First-principles data

- ordered Cd0.5Zn0.5S0.375Se0.625 in P3m1, trigonal: WC computed widest gap near the Fermi level 0.642 eV, computed gap between filled and empty levels 0.642 eV
- discandium trisulfide (Sc2S3) in Fddd, orthorhombic, Br_S (site 2 of 2), 1/24 substitution: HSE06 computed widest gap near the Fermi level 1.984 eV, computed gap between filled and empty levels 0.000 eV; vs experiment: undoped Sc2S3 (Fddd): band gap 2.8 eV
- alpha-CuH4O4P2: HSE06+D3(BJ) (remark: doubtful) computed widest gap near the Fermi level 4.223 eV
- titanium trisulphide (TiS3), 2D sheet: PBEsol computed widest gap near the Fermi level 0.230 eV, computed gap between filled and empty levels 0.230 eV